Computed values

Task: estimate the RPBE at r2SCAN's lattice result for gallium-site iron paired with nitrogen-site phosphorus (FeGa–PN) in GaN (q = -1, point group Cs).
Answer: interatomic distance d_P–Ga from the defect P, averaged over 3 adjacent Ga atoms 2.204 Å